Calculated properties

According to PBEsol+DMFT, a substitutional Pt impurity at the Fe site in CaMnFeSi2 [I-4m2, #119] (1 out of 5) has a largest local d moment surviving at long times in the paramagnet of 2.342 Bohr magnetons and a maximum short-time (τ = 0) d-shell moment of 2.824 Bohr magnetons.